r²SCAN+rVV10 predicts that a C atom (in C5O5W; bonded to O and W, and to Cu of the surface; one of 2 alike) of reacted W(CO)6 (split into C5O5W (on Cu) and CO (on Cu)) on pristine copper (111) substrate (coverage 1.14 per nm²) (remark: other products may be lower) has a r(C-O) of 1.16 angstrom, a r(C-W) of 2.04 angstrom, a C(adsorbate)-Cu(surface) bond distance of 2.45 angstrom and a z − z(top heavy atom of the adsorbate-free surface) of 2.4 angstrom.